DFT (r2SCAN) gives a Si monovacancy in low quartz (silicon(IV) oxide) (total magnetization (μB): 1 for q = -3, 0 for q = -4, metastable minimum for q = -4) (remark: an unsure charge correction; one vibration describes it poorly; such barriers missed their lab check, and real ones can be far lower) an electron capture barrier Eb (classical, CCD, initial charge state q = -3) of 0.01 eV and an activation barrier for capture of an electron at charge -3, Marcus model of 0.08 eV. hybrid DFT (HSE06) predicts that a germanium dangling bond with two O back-bonds and one Ge back-bond near the GeO2/Ge(001) interface (model no. 2) (1.2 Å from interface 1 on the amorphous GeO2 side) (remark: one site in one model) has a total spin magnetization in charge state +1 of 0.00 Bohr magnetons, a d_min of the Ge atom (bond to O, q = +1) of 1.722 angstrom and an intrinsic atomic orbital (IAO) partial charge of Ge in charge state +1 of 1.19 e. DD-PBE0 gives interstitial Cl in amorphous In-Ga oxide (In:Ga = 1:1) (at a site where it rests at charge -1 as a chloride ion, with Cl bonded to Ga at 2.52 Å, In at 2.70 Å, In at 2.80 Å, Fermi level at the conduction band minimum, against ½Cl2) (remark: a learned potential made the glass; not checked against measurements; one site in one model) a formation energy of the defect in the -1 charge state of 0.12 eV. r2SCAN-D4//ωB97X-D3(BJ) predicts that the gas-phase ion-pair formation e⁻ + InH2(NEt2) → InH2⁻ + NEt2⁺ (rearranged) + e⁻ (remark: not checked against measurements) has a thermodynamic threshold (T = 0 K) of 6.36 eV. r2SCAN+rVV10 predicts that thiophene adsorbed on bare Ge(100), with buckled dimers (p(2×2)) (associative (non-dissociative) adsorption at 0.78 nm⁻²) has a sum of the net atomic Bader charges over the adsorbate of -0.56 e and a vacuum level shift ΔE_vac due to adsorption of -0.29 eV. ωB97X-D3(BJ) gives gaseous MgBr2⁺ (doublet, cation of: magnesium dibromide) a harmonic vibrational frequency of mode 1 of 3 (ascending order) of 126 cm-1, a harmonic vibrational frequency of mode 2 of 3 (ascending order) of 315 cm-1 and a harmonic vibrational frequency of mode 3 of 3 (ascending order) of 408 cm-1. RPBE at r2SCAN's lattice gives a defect pair of a Sc atom occupying a Ga lattice site and interstitial H in wurtzite gallium mononitride (charge -1, Cs symmetry, local vibrational mode: the 2nd highest of 4) a harmonic frequency ω of 1336 cm-1. DFT (r2SCAN) predicts that a N atom occupying an O lattice site in cubic yttrium sesquioxide (charge -1, C1 symmetry, local vibrational mode: the only one) has a fractional contribution of the defect's nitrogen atom to the kinetic energy of the mode of 0.69 and an angle between ⟨111⟩ and the displacement of the defect N atom of 22 °. r2SCAN with semicore states predicts that a Zn atom (bonded to 4 O at 1.91 to 2.00 Å) (the higher in coupling of 2 such) in In-Ga-Zn oxide (amorphous, 3:1:2 metal atomic ratio) (non-defective cell, melt-quench realization 1) (remark: such values missed their lab check; a learned potential made the glass) has a ⁶⁷Zn NMR quadrupolar coupling parameter C_Q of 20.8 MHz. scalar-relativistic CCSD(T) gives the Zr–Ta pair (neutral atoms, isolated) (lowest electronic state found, relative to the separated-atom limit) (remark: not checked against measurements) a two-body interaction energy at 0.9 Å separation of 356.7 eV and a two-body interaction energy at 1 Å separation of 217.4 eV. DFT (r2SCAN) gives Cr on Al's site in CuAu-ordered GaAlAs2 (P-4m2) (an ordered alloy) a nearest-neighbour Cr–As distance, charge state -2 of 2.48 angstrom and an off-center displacement of Cr (charge state -2) of 0.01 angstrom. DFT (r2SCAN) gives H interstitial in an amorphous In-Ga mixed oxide (In:Ga = 1:5 by moles of metal) (180-atom model no. 3, EF = E_CBM, chemical potential from ½H2) (remark: a learned potential made the glass; not checked against measurements) a formation energy of the energetically most favourable site, charge +1 of -1.22 eV and a formation energy at the energetically preferred site for net charge -1, taking only the hydride form for the -1 state of 0.87 eV. rev-vdW-DF2 gives the (10-12) surface of WAl5 (P6322) (outer planes as cut: Al2/Al2/Al2/AlW at depths of 0.0/0.5/1.0/1.5 Å) (remark: not checked against measurements) an electron work function of 4.7 eV. RPA+rSE@PBEsol//r2SCAN+rVV10 predicts that AlMe2Cl adsorbed on a free monolayer of WS2 (associative (non-dissociative) adsorption at 0.72 nm⁻²) (remark: not checked against measurements; counts from the monomer, though the vapour can be largely dimers) has a ΔE_ads (negative means binding) of -0.56 eV. r2SCAN-D4//PBE0-D3(BJ) predicts that the gas-phase reaction ZrBr4 + H2S → ZrBr3(SH) + HBr (remark: not checked against measurements; the saddle lies below the separated products; the barrier from the reactants' complex may be much higher) has an enthalpy of activation at 298 K (one step, relative to separated reactants) of 54.5 kJ/mol. RPBE on rescaled PBEsol geometries predicts that the (331) face of NiSi2 (nickel disilicide) (fluorite structure, unreconstructed, terrace ending in a whole Si-Ni-Si layer, vicinal to (111), second lowest-energy edge termination in PBEsol at midway chemical potentials, whose least coordinated atom is Ni with 4 neighbours, with 1 fewer Si atom per period than the crystal and its terraces would have) (remark: not checked against measurements) has an electron work function of 4.5 eV. rev-vdW-DF2 gives CH3C(O)CHCCH2_ad → CH3CCHCCH2_ad + O_ad on PtSi (011) (Si-terminated, axes b < a < c) a carbon-oxygen distance in the activated complex (bond being broken) of 2.14 angstrom, an absolute value of the transition-state imaginary frequency, frozen slab of 243 cm-1, a transition-state net Bader charge of the adsorbate of -2.23 e and a zero-point energy contribution to the forward activation barrier of -0.09 eV. DFT (r2SCAN) gives an In atom (with a share of the trapped electrons; neighbours O at 2.22, 2.24 and 2.36 Å; nearest metal Ga at 3.05 Å; 2.69 Å from the defect) at interstitial H (charge -1; as a hydroxyl; nearest metals Zn at 2.5 Å, In at 2.5 Å, In at 2.7 Å, Zn at 2.7 Å and Zn at 2.8 Å) in a-InGaZnO4 cooled at a rate of 270 × 10¹² K/s (remark: not checked against measurements; a learned potential made the glass; the structure isn't a minimum in HSE06; it may ionize in a larger cell; metals trap two of the electrons, and in HSE06 such forms are almost never as stable as charge +1; includes a lasting rearrangement of the glass; without the cell's charged background, about 0.2 eV higher per unit of positive charge; with the core hole its sign may differ) an initial-state In 1s core-level shift (CLS) from the mean In binding energy in the defect-free film of 0.01 eV and an In 1s binding energy shift in the initial-state approximation, relative to the same atom without the defect of -0.28 eV. detailed balance with unit sticking on r2SCAN+rVV10//rev-vdW-DF2 gives cyclo[CH(SiCl3)CHCHCHCH] adsorbed on Si-terminated TiSi(210) (axes b < c < a) (remark: the same calculation in rev-vdW-DF2 missed its lab check on binding energies) a desorption rate constant at 200 °C, log10(k/s⁻¹) of 7.1, a desorption rate constant at 300 °C, log10(k/s⁻¹) of 8.9 and a desorption rate constant at 400 °C, log10(k/s⁻¹) of 10.1. TASK on r2SCAN+rVV10 geometries gives a shorted metal-ferroelectric-metal structure of Pca2_1 ZrO2(111) with Mo-terminated MoN(0001) as top and bottom electrodes (sharp-interface monodomain model, 6 cation planes, MoN (NiAs prototype) strained to the film's in-plane cell, cubic fluorite reference for P) (remark: not checked against measurements; the film became distorted at an interface) an Ez in the film (+z along the out-of-plane polarization) of -1.7 MV/cm. harmonic transition-state theory on rev-vdW-DF2 gives the SiH2Cl2* → SiH2Cl* + Cl* step on ruthenium/silicon-terminated CsCl-type RuSi(110) (remark: this method missed its lab check on barriers; it probably has a faster way to split) a log10 k_fwd (s⁻¹) at 200 °C of 3.0, a log10 k_fwd (s⁻¹) at 300 °C of 4.7, a log10 k_fwd (s⁻¹) at 400 °C of 5.9, a 300 °C reverse rate constant per site at unit coverages, log10(k/s⁻¹) of 6.8 and a log10 of the fraction of gas-phase collisions with the surface that lead to reaction at 300 °C of 0.0. hybrid DFT (HSE06) predicts that interstitial H in α-quartz GeO2 (P3121) (charge 0, spin 1/2, about C1 symmetry, nucleus: O with 2 Ge at 1.73 to 1.78 Å, 1.78 Å from the atom with the most spin) (remark: this charge is never the stable one) has a ¹⁷O A-tensor eigenvalue of smallest magnitude of -50.4 MHz, a ¹⁷O HFC principal value Aii (second largest in magnitude) of -50.9 MHz, a largest-magnitude principal value of the ¹⁷O hyperfine tensor of -71.6 MHz and a core-polarization contribution to the ¹⁷O isotropic hyperfine coupling constant of 4.18 MHz. r2SCAN+rVV10 predicts that rutile-type TiO2 with 2 Al on the Ti sublattice and 2 F on the O sublattice per 8-formula-unit cell (lowest-energy configuration found, relaxed to zero stress, space group Cm) (remark: not checked against measurements) has a mean bond distance around Al of 1.891 angstrom, a shortest Al–ligand distance of 1.866 angstrom, an Al effective coordination number of 6, a max. Al displacement from ideal site of 0.02 angstrom, a mean bond distance around Ti of 1.929 angstrom and a shortest Ti–ligand distance of 1.778 angstrom. DFT-LDA gives Al-doped anatase TiO2 with 2 Al substituting for Ti and 1 oxygen vacancy per 16 formula units (lowest-energy configuration in the search, zero-stress geometry, symmetry P2/m, a ≤ b along the parent anatase axes) (remark: the same calculation in r2SCAN+rVV10 missed its lab check; its symmetry isn't settled) a frequency of the soft mode polarized along a of 210 cm-1, a frequency of the soft mode polarized along b of 246 cm-1, a soft-mode frequency ωs in the c direction of 327 cm-1, a Δε_soft/ε_ion along a of 0.10, a fraction of the b-axis ionic permittivity due to the soft mode of 0.32 and a soft-mode share of the c-axis lattice permittivity of 0.13.